{"compound": "(100)-oriented Mn₂Fe surface", "space_group": "No. 12", "system": "thickness t = 4.3 Å", "method": "HSE06", "density of states within about 0.2 eV of the Fermi level [states/eV per atom]": 0.719}
{"compound": "(110)-oriented TiNbPdZn surface", "space_group": "No. 99", "system": "thickness t = 7.9 Å", "method": "r2SCAN", "density of states within about 0.2 eV of the Fermi level [states/eV per atom]": 0.717}
{"compound": "(100)-oriented IrCoNi₂Al₄ surface", "space_group": "No. 107", "system": "thickness t = 10.0 Å", "method": "BEEF-vdW", "density of states within about 0.2 eV of the Fermi level [states/eV per atom]": 0.511}
{"compound": "(110)-oriented MgSc₃Ru₂ surface", "space_group": "No. 123", "system": "thickness t = 4.5 Å", "method": "LDA", "remark": "doubtful", "density of states within about 0.2 eV of the Fermi level [states/eV per atom]": 0.740}
{"compound": "FeCoTe4", "space_group": "P2/m", "system": "sheet, 2 layers", "method": "HSE06", "density of states within about 0.2 eV of the Fermi level [states/eV per atom]": 0.250, "spin polarisation near the Fermi level [%]": 5.79, "largest spin moment on one atom [μB]": 2.807}
{"compound": "(110)-oriented Co₃Ga₂Al surface", "space_group": "No. 123", "system": "thickness t = 4.0 Å", "method": "PBEsol", "density of states within about 0.2 eV of the Fermi level [states/eV per atom]": 1.545, "spin polarisation near the Fermi level [%]": -60.99, "largest spin moment on one atom [μB]": 0.859}
{"compound": "MgNb₂Rh₃", "space_group": "No. 123", "method": "BEEF-vdW", "density of states within about 0.2 eV of the Fermi level [states/eV per atom]": 0.891}
{"compound": "(110)-oriented Sn₄BiTe₅ surface", "space_group": "No. 87", "system": "thickness t = 7.0 Å", "method": "r²SCAN+SOC", "density of states within about 0.2 eV of the Fermi level [states/eV per atom]": 0.207}
{"compound": "Ag₂Cu₅", "space_group": "No. 139", "method": "HSE06", "density of states within about 0.2 eV of the Fermi level [states/eV per atom]": 0.236}
{"compound": "(001)-oriented Zr₂IrP surface", "space_group": "No. 11", "system": "thickness t = 21.2 Å", "method": "HSE06", "density of states within about 0.2 eV of the Fermi level [states/eV per atom]": 0.416}
{"compound": "Ni4CuAl5", "space_group": "P4/mmm", "system": "(101) surface, 8.5 Å film", "method": "r2SCAN", "density of states within about 0.2 eV of the Fermi level [states/eV per atom]": 0.462}
{"compound": "(001)-oriented TaAlB surface", "space_group": "No. 63", "system": "thickness t = 7.7 Å", "method": "HISS", "density of states within about 0.2 eV of the Fermi level [states/eV per atom]": 0.237}